Simulation summary

Crystal & Space group & Theory & Result \\
\hline
Ba2CrSbO6 & Fm-3m & r2SCAN+U shifted to the HSE06 gap & photon energy hν at the 10 per micron onset of direct absorption 4.89 eV; direct-transition absorption coefficient α(589 nm) 0.00 per μm; ideal solar cell efficiency for a 0.5 μm thick absorber with direct absorption only 0.3 % \\
Rb6MgCl8 & Fm-3m & r2SCAN+rVV10 shifted to the HSE06 gap & photon energy hν at the 10 per micron onset of direct absorption 7.39 eV; direct-transition absorption coefficient α(589 nm) 0.00 per μm; ideal solar cell efficiency for a 0.5 μm thick absorber with direct absorption only 0.0 % \\
vacancy-ordered double perovskite Cs2SnCl6 & Fm-3m & r2SCAN+rVV10 shifted to the HSE06 gap & photon energy hν at the 10 per micron onset of direct absorption 5.07 eV; direct-transition absorption coefficient α(589 nm) 0.00 per μm; ideal solar cell efficiency for a 0.5 μm thick absorber with direct absorption only 0.0 % \\
LiIn2GaF6 & Fm-3m & r2SCAN shifted to the HSE06 gap & photon energy hν at the 10 per micron onset of direct absorption 4.13 eV; direct-transition absorption coefficient α(589 nm) 0.00 per μm; ideal solar cell efficiency for a 0.5 μm thick absorber with direct absorption only 0.0 % \\
Cs2KGaF6 & Fm-3m & r2SCAN shifted to the HSE06 gap & photon energy hν at the 10 per micron onset of direct absorption 9.49 eV; direct-transition absorption coefficient α(589 nm) 0.00 per μm; ideal solar cell efficiency for a 0.5 μm thick absorber with direct absorption only 0.0 % \\
antifluorite Rb2O & Fm-3m & r2SCAN+rVV10 shifted to the HSE06 gap & photon energy hν at the 10 per micron onset of direct absorption 3.90 eV; direct-transition absorption coefficient α(589 nm) 0.00 per μm; ideal solar cell efficiency for a 0.5 μm thick absorber with direct absorption only 0.9 % \\
Cs3HTe & Pm-3m & r2SCAN+rVV10 shifted to the HSE06 gap & photon energy hν at the 10 per micron onset of direct absorption 3.46 eV; direct-transition absorption coefficient α(589 nm) 0.00 per μm; ideal solar cell efficiency for a 0.5 μm thick absorber with direct absorption only 2.8 % \\
Na3Mg(CO3)2Cl & Fd-3 & r2SCAN shifted to the HSE06 gap & photon energy hν at the 10 per micron onset of direct absorption 7.69 eV; direct-transition absorption coefficient α(589 nm) 0.00 per μm; ideal solar cell efficiency for a 0.5 μm thick absorber with direct absorption only 0.0 % \\
Sr2GdPaO6 & Fm-3m & r2SCAN shifted to the HSE06 gap & photon energy hν at the 10 per micron onset of direct absorption 6.03 eV; direct-transition absorption coefficient α(589 nm) 0.00 per μm; ideal solar cell efficiency for a 0.5 μm thick absorber with direct absorption only 0.0 % \\
Cs3AsS4 & I-43m & r2SCAN+rVV10 shifted to the HSE06 gap & photon energy hν at the 10 per micron onset of direct absorption 3.87 eV; direct-transition absorption coefficient α(589 nm) 0.00 per μm; ideal solar cell efficiency for a 0.5 μm thick absorber with direct absorption only 0.4 % \\
Fr2ErAgBr6 & Fm-3m & r2SCAN+rVV10 shifted to the HSE06 gap & photon energy hν at the 10 per micron onset of direct absorption 5.11 eV; direct-transition absorption coefficient α(589 nm) 0.00 per μm; ideal solar cell efficiency for a 0.5 μm thick absorber with direct absorption only 0.0 % \\
C16H10Cl2N2O4 & P2_1/c & r2SCAN+rVV10 shifted to the HSE06 gap & photon energy hν at the 10 per micron onset of direct absorption 1.89 eV; ideal solar cell efficiency for a 0.5 μm thick absorber with direct absorption only 13.9 % \\
YSAG (Y3Sc2Al3O12) & - & r2SCAN shifted to the HSE06 gap & photon energy hν at the 10 per micron onset of direct absorption 7.22 eV; direct-transition absorption coefficient α(589 nm) 0.00 per μm; ideal solar cell efficiency for a 0.5 μm thick absorber with direct absorption only 0.0 % \\
C23H27N3O3S & P1 & r2SCAN+rVV10 shifted to the HSE06 gap & photon energy hν at the 10 per micron onset of direct absorption 2.07 eV \\
pyrochlore Lu2Ti2O7 & - & r2SCAN shifted to the HSE06 gap & photon energy hν at the 10 per micron onset of direct absorption 4.69 eV; direct-transition absorption coefficient α(589 nm) 0.00 per μm; ideal solar cell efficiency for a 0.5 μm thick absorber with direct absorption only 0.0 % \\
Ra2CePdO6 & Fm-3m & r2SCAN shifted to the HSE06 gap & photon energy hν at the 10 per micron onset of direct absorption 3.62 eV; direct-transition absorption coefficient α(589 nm) 0.00 per μm; ideal solar cell efficiency for a 0.5 μm thick absorber with direct absorption only 2.6 % \\